We ran DFT-r2SCAN on a nearest-neighbor C(Ge)–Si(Ge) pair in diamond-cubic germanium (expt. lattice, Q = 0) (remark: such values missed their lab check; one k-point can split like atoms by about 0.3 eV) and found that its initial-state Ge 2p core-level shift (CLS) in binding energy vs. pristine bulk, mean over 3 atoms 2.6 Å from the defect centre is 0.48 eV, its initial-state Ge 2p core-level shift (CLS) in binding energy vs. pristine bulk, mean over 3 atoms 3.0 Å from the defect centre is 0.01 eV, its initial-state Ge 2p core-level shift (CLS) in binding energy vs. pristine bulk, mean over 6 atoms 4.0 Å from the defect centre is 0.03 eV, its initial-state Ge 2p core-level shift (CLS) in binding energy vs. pristine bulk, mean over 2 atoms 4.2 Å from the defect centre is -0.06 eV, its initial-state Ge 2p core-level shift (CLS) in binding energy vs. pristine bulk, mean over 2 atoms 4.8 Å from the defect centre is 0.06 eV and its initial-state Ge 2p core-level shift (CLS) in binding energy vs. pristine bulk, mean over 3 atoms 5.1 Å from the defect centre is 0.07 eV.